DFT results

1. Si vacancy near the interface of nitrided SiO2 on Si0.75Ge0.25(110) strained to Si, 2.7 Å deep in Si0.75Ge0.25 from interface 1, site coordinated by 2 Ge and 2 Si: r²SCAN (remark: one site in one model; one charge is only metastable; a nearby site is lower; a lower state of another sort isn't counted; the defect moves or rebonds away from this site; includes a wider rearrangement of the stack; its rebonding leaves an atom further out short of a bond; not converged with the cell's size; the same calculation in HSE06 missed its lab check) trap energy ET − EV for the +1/0 transition, with respect to the Si0.75Ge0.25 valence band -0.18 eV